DFT results

Q: What does ωB97M-V//ωB97X-D3(BJ) give for the gas-phase dissociation MoF5(NHMe)⁻ → MoF4(NHMe)⁻ + F (remark: not checked against measurements)?
A: The dissociation energy at 0 K is 4.21 eV.

Task: estimate the ωB97M-V//ωB97X-D3(BJ) result for the gas-phase unimolecular decomposition of the AlCl(SH) cation to the AlCl cation and neutral SH (remark: not checked against measurements).
Answer: dissociation energy at 0 K 3.76 eV

Q: What does ωB97M-V//ωB97X-D3(BJ) give for the gas-phase dissociation Pt(cod)⁺ → Pt + cod⁺ (cod: 1,5-cyclooctadiene) (remark: not checked against measurements; a ground state's spin is unsure)?
A: The dissociation energy at 0 K is 4.92 eV.

Task: estimate the ωB97M-V//ωB97X-D3(BJ) result for the gas-phase dissociation Ti(C5Me5)(OMe)3⁺ → Ti(C5Me5)(OMe)2 + OCH3⁺ (rearranged) (remark: not checked against measurements).
Answer: dissociation energy at 0 K 3.62 eV

Task: estimate the ωB97M-V//ωB97X-D3(BJ) result for the gas-phase dissociation APTES⁺ → CH3CH2OSi(OCH2CH3)CH2CH2CH2NH2⁺ (rearranged) + OEt (parent molecule: (3-aminopropyl)triethoxysilane) (remark: not checked against measurements; a structure keeps a stray imaginary mode).
Answer: dissociation energy at 0 K 0.90 eV

Task: estimate the ωB97M-V//ωB97X-D3(BJ) result for the reaction SiH4⁺(g, rearranged) → SiH3⁺(g) + H(g) (remark: not checked against measurements).
Answer: dissociation energy at 0 K 1.01 eV

Q: What does ωB97M-V//ωB97X-D3(BJ) give for the gas-phase dissociation IrCp(SMe2)⁺ → Ir(SMe2)⁺ + Cp (remark: not checked against measurements)?
A: The dissociation energy at 0 K is 4.35 eV.

Task: estimate the ωB97M-V//ωB97X-D3(BJ) result for the gas-phase dissociation BH(NEt2)⁺ → BH⁺ + NEt2 (remark: not checked against measurements).
Answer: dissociation energy at 0 K 8.34 eV

Q: What does ωB97M-V//ωB97X-D3(BJ) give for gas-phase bond cleavage in NbO2Br⁻ yielding NbO2 + Br⁻ (remark: not checked against measurements)?
A: The dissociation energy at 0 K is 3.33 eV.

Q: What does ωB97M-V//ωB97X-D3(BJ) give for the gas-phase dissociation Ru(EtCp)Me(CO)⁻ → RuMe(CO) + EtCp⁻ (remark: not checked against measurements)?
A: The dissociation energy at 0 K is 3.43 eV.

Task: estimate the ωB97M-V//ωB97X-D3(BJ) result for the gas-phase dissociation HfCp2Cl2⁺ → HfCp2Cl⁺ + Cl (remark: not checked against measurements).
Answer: dissociation energy at 0 K 2.12 eV

Task: estimate the ωB97M-V//ωB97X-D3(BJ) result for the gas-phase dissociation HNMe2⁺ → NHMe + CH3⁺ (parent molecule: dimethylamine) (remark: not checked against measurements).
Answer: dissociation energy at 0 K 4.98 eV

Q: What does ωB97M-V//ωB97X-D3(BJ) give for the gas-phase reaction TaCl5(OH2)⁻ → TaCl4(OH2)⁻ + Cl (remark: not checked against measurements)?
A: The dissociation energy at 0 K is 4.37 eV.

Q: What does ωB97M-V//ωB97X-D3(BJ) give for the gas-phase dissociation PdI2⁻ → PdI⁻ + I (remark: not checked against measurements)?
A: The dissociation energy at 0 K is 3.21 eV.

Q: What does ωB97M-V//ωB97X-D3(BJ) give for the gas-phase dissociation AlMe(iPr)⁻ → AlMe + iPr⁻ (remark: not checked against measurements)?
A: The dissociation energy at 0 K is 2.60 eV.

Q: What does ωB97M-V//ωB97X-D3(BJ) give for the gas-phase dissociation GeCl2(OEt)⁺ → GeCl2⁺ + OEt (remark: not checked against measurements; a structure keeps a stray imaginary mode)?
A: The dissociation energy at 0 K is 3.81 eV.

Task: estimate the ωB97M-V//ωB97X-D3(BJ) result for the gas-phase dissociation InMe2(OSiMe3)⁻ → InMe2 + OSiMe3⁻ (remark: not checked against measurements).
Answer: dissociation energy at 0 K 2.01 eV

Task: estimate the ωB97M-V//ωB97X-D3(BJ) result for the gas-phase dissociation Ru(chd)(CO)⁻ → Ru(chd)⁻ + CO (chd: 1,3-cyclohexadiene) (remark: not checked against measurements).
Answer: dissociation energy at 0 K 2.55 eV

Q: What does ωB97M-V//ωB97X-D3(BJ) give for the gas-phase dissociation Ni(O)H⁻ → NiO + H⁻ (remark: not checked against measurements)?
A: The dissociation energy at 0 K is 4.08 eV.

Task: estimate the ωB97M-V//ωB97X-D3(BJ) result for the gas-phase dissociation AlMe2(OEt)⁻ → AlMe(OEt)⁻ + CH3 (remark: not checked against measurements; the ion is at best metastable).
Answer: dissociation energy at 0 K 2.26 eV

Task: estimate the ωB97M-V//ωB97X-D3(BJ) result for the gas-phase dissociation MgI2⁻ → MgI + I⁻ (remark: not checked against measurements).
Answer: dissociation energy at 0 K 1.66 eV

Q: What does ωB97M-V//ωB97X-D3(BJ) give for the gas-phase dissociation Rh(hfac)(CO)⁺ → Rh(hfac) + CO⁺ (hfac: hexafluoroacetylacetonato) (remark: not checked against measurements; a ground state's spin is unsure)?
A: The dissociation energy at 0 K is 7.72 eV.

Q: What does ωB97M-V//ωB97X-D3(BJ) give for the gas-phase dissociation PtBr2(CO)2⁺ → PtBr(CO)2⁺ + Br (remark: not checked against measurements)?
A: The dissociation energy at 0 K is 1.95 eV.

Task: estimate the ωB97M-V//ωB97X-D3(BJ) result for the gas-phase dissociation Ti(iPr)(OMe)3⁻ → Ti(OMe)3⁻ + iPr (remark: not checked against measurements).
Answer: dissociation energy at 0 K 2.37 eV